{"formula": "Ga2CuPtCa", "sg": "I-4m2", "xc": "DFT (r2SCAN)", "absolute value of the nuclear quadrupole coupling constant of copper [MHz]": 8.38, "max. NQR freq. (Cu) [MHz]": 4.19, "gallium electric field gradient (V_zz) [×10²¹ V/m²]": -3.54, "η_Q(Ga)": 0.45, "absolute value of the nuclear quadrupole coupling constant of gallium [MHz]": 14.7, "max. NQR freq. (Ga) [MHz]": 7.57}
{"formula": "NiLa2N3", "sg": "Immm", "xc": "DFT (r2SCAN)", "absolute value of the nuclear quadrupole coupling constant of nickel [MHz]": 35.9, "max. NQR freq. (Ni) [MHz]": 18.9}